First-principles data

Task: estimate the hybrid DFT (HSE06) result for indium replacing silicon in 3C-SiC.
Answer: distance from the In atom to its nearest neighbour, C (charge 0) 2.10 Å, displacement of the In atom from the lattice site (charge 0) 0.03 Å, distance from the In atom to its nearest neighbour, C (charge -1) 2.12 Å and displacement of the In atom from the lattice site (charge -1) 0.00 Å